With rVV10, we obtain for triclinic NbS₈SnTaTi (#2) an energy of formation of -1.01 eV/atom.

With SevenNet-l3i5 (machine-learned potential), we obtain for tetragonal B₂CSe (#122) an elastic constant C44 of 153.3 GPa, a Poisson's ratio (Hill average) of 0.293, a longitudinal speed of sound in a polycrystal of 9.159 km/s, a transverse speed of sound in a polycrystal of 4.956 km/s and an elastic Debye temperature of 761.1 K.

With DFT-PBEsol, we obtain for hexagonal IrMg₃Si₂Y₃ (#189) an energy of formation of -0.66 eV/atom.

With AM05, we obtain for orthorhombic Cd₂SSe₂Zn (#44) a lowest optical phonon at the zone centre (negative if imaginary) of 36.54 cm⁻¹.

With hybrid DFT (HSE06), we obtain for WMo3Te8 (Imm2) (+3% biaxial strain in the (010) plane, other dimensions held) a calculated smallest direct gap of 1.077 eV.

Calculations on trigonal S₂TeY₃ (#164) with DFT-PBEsol yield a resistivity from phonons at 300 K (in the basal plane) of 41.36 μΩ cm, a resistivity from phonons at 300 K (along c) of 58.57 μΩ cm, an electron-phonon coupling constant λ of 0.586 and an electrons' mean free path at 300 K of 3.742 nm.

Calculations on L21 Co₂MnSi (+4.5% biaxial strain in the (110) plane) with DFT (r2SCAN) yield a density of 7.229 g/cm³, a mean distance to the nearest neighbour of 2.400 Å, a shortest distance from Co to its first shell of neighbours of 2.392 Å, a longest distance from Co to its first shell of neighbours of 2.543 Å and a strain normal to the (110) plane of -2.923 %.

When unstrained BP (F-43m) is measured, the band gap is 2.1 eV (indirect). With hybrid DFT (HSE06), we obtain for zinc blende BP (#216) (-1.2% uniaxial strain along [001]) a calculated band gap of 1.78 eV.

With WC, we obtain for InLaAg2 (Fm-3m) a density of states within about 0.2 eV of the Fermi level of 0.402 states/eV per atom and a mean Fermi velocity of 6.175 10⁵ m/s.

Calculations on Fe5Ni (P4/mmm) (+3% uniaxial strain along [001], other dimensions held) with rev-vdW-DF2 (remark: not the ground state) yield a density of states within about 0.2 eV of the Fermi level of 0.876 states/eV per atom, a spin polarisation near the Fermi level of -30.49 % and a largest spin moment on one atom of 2.472 μB.

With PBEsol+SOC, we obtain for tetragonal FeIr₃ (#123) (+2.25% biaxial strain in the (001) plane, other dimensions held) a net moment of 0.00 μB/atom.

When CdSe (hexagonal, P63mc) is measured, the formation enthalpy is -144.8 kJ/mol, or -0.7504 eV/atom (298 K). Calculations on trigonal CdSe (#154) with rVV10 yield an energy of formation of -0.50 eV/atom.

Calculations on monoclinic Al₄Ga₂InP₇ (#8) with DFT-PBEsol yield an energy of formation of -0.47 eV/atom.

With DFT-PBEsol, we obtain for rhombohedral CdMg₂O₄Zn (#160) an elastic Debye temperature of 555.4 K.

Calculations on tetragonal GeLa₂MoO₈ (#82) with DFT (r2SCAN) yield a static permittivity of 16.5.

With hybrid DFT (HSE06), we obtain for orthorhombic GeNbTa (#69) (on the lattice of TaNbSi) a density of states within about 0.2 eV of the Fermi level of 0.469 states/eV per atom.